Compound, Symmetry, System, Theory, Remark, Result
Sc5RhPd4, P4/mmm, -2% equibiaxial strain in (100), r²SCAN, -, mean atomic volume 17 Å³/atom
VPt3, Pm-3m, under 6 GPa, PBEsol+DMFT, -, maximum dynamically screened moment of a d shell in the paramagnetic state 1.270 Bohr magnetons; max. instantaneous d moment 2.177 Bohr magnetons; quasiparticle mass enhancement factor m*/m_b 2.024
Ti5Cd3, Cmmm, -, GGA-PBEsol, -, D_calc 6.825 g/cm3; average distance from each atom to its closest neighbor 2.870 angstrom; a-axis length 8.228 angstrom; lattice constant b 8.307 angstrom; c-axis length 4.105 angstrom; mean bond length between the Cd site and its 12 nearest neighbours 2.924 angstrom
Hf2Ti2MoIr3, I-4m2, -, PET-MAD-S 1.6 (machine-learned potential), -, G_H 75.39 GPa; Young's modulus E in the Hill approximation 199.9 GPa; C11 294.8 GPa; C12 132.1 GPa; C13 141.5 GPa; C33 299.2 GPa
InGa2Al4N7, R3m, -, r²SCAN, -, a-axis length 3.174 angstrom; c-axis length 54.86 angstrom; D_calc 4.790 g/cm3; average distance from each atom to its closest neighbor 1.913 angstrom
FeIn4, Im-3m, parallel spins, GGA-PBEsol, -, a-axis length 6.085 angstrom; D_calc 7.593 g/cm3; average distance from each atom to its closest neighbor 2.635 angstrom
KYIn2Cl6, R3, "R3 chemical order, 40% hetero-pairs", LDA, doubtful: it includes the strain energy of another functional's geometry, total energy with respect to the R3 configuration with 100% unlike-atom pairs 2.720 meV atom⁻¹
ZnS2O7, P-1, -, DD-PBE0, -, computed energy gap 9.3 eV
TaMo8, I4/mmm, +1.5% biaxial strain in the (100) plane, GGA-PBEsol, -, average DOS within approximately ±0.2 eV of the Fermi level 0.569 states/eV per atom; ΔE vs. the undeformed cell 10.65 meV atom⁻¹; direction-averaged in-plane stress σ_ip (positive for tension) 7.438 GPa
Sr2CaCl6, Immm, -, HSE06+D3, -, D_calc 2.914 g/cm3; average distance from each atom to its closest neighbor 2.937 angstrom; a-axis length 4.875 angstrom; lattice constant b 6.883 angstrom; c-axis length 14.54 angstrom; mean bond length between the Cl site and its 3 nearest neighbours 2.968 angstrom
Li4SnS4, I-42m, -, WC, -, hole effective mass (harmonic mean over directions) 1.182 m₀; G_H 9.60 GPa; Young's modulus E in the Hill approximation 24.68 GPa; C11 53.89 GPa; C12 16.51 GPa
PtCuNi, P3m1, -, GGA-PBEsol, -, average DOS within approximately ±0.2 eV of the Fermi level 1.249 states/eV per atom; spin polarisation near the Fermi level -44.17 %; max. atomic spin moment m_s 0.662 Bohr magnetons
As4GeS8, F-43m, -, vdW-DF3-opt2, without LO-TO splitting, highest phonon wavenumber at q = 0 (without LO–TO splitting) 352 cm-1
Nb2WTa5, Imm2, -, HSE, -, average DOS within approximately ±0.2 eV of the Fermi level 0.983 states/eV per atom
RbAgC2N2, R-3m, -, RS-DDH, -, "computed direct gap E_g,dir 7.154 eV; optical transition energy (median) 12.80 eV"
Ti2Cu3, Cmcm, +3% [001]/[100] shear strain, GGA-PBEsol, -, computed energy gap 0.0 eV
Cs2PdO2, Immm, -, r²SCAN, -, D_calc 6.561 g/cm3; average distance from each atom to its closest neighbor 2.489 angstrom; a-axis length 3.328 angstrom; lattice constant b 6.371 angstrom; c-axis length 9.652 angstrom; mean bond length between the O site and its 2 nearest neighbours 2.109 angstrom
Fe7Ge, Fm-3m, on the lattice of Ni7Ge, SCAN+rVV10, -, magnetization M 2.2 μ_B/atom
Pd3In2Sn3, R-3m, -, MACE-MPA-0 (machine-learned potential), -, lowest zone-center optical phonon frequency (negative if imaginary) -71.26 cm-1
Ge5SSe2Te2, R-3m, under 4 GPa, GGA-PBEsol, -, computed energy gap 0.0 eV
Au2CuGe4, R-3m, -, GGA-PBEsol, -, lowest zone-center optical phonon frequency (negative if imaginary) 27.76 cm-1
SnHg3Se2Te2, Cmm2, -, BEEF-vdW, -, mean atomic volume 35 Å³/atom
Rb2GeSb2, Ibam, -, GGA-PBEsol, -, hole effective mass (harmonic mean over directions) 0.566 m₀; G_H 5.96 GPa; Young's modulus E in the Hill approximation 15.90 GPa; ν_H 0.335; polycrystalline longitudinal sound velocity 2.413 km s⁻¹
Nb6WSi, Pm-3, with the lattice vectors of V6WSi, HSE, -, bulk modulus 476 GPa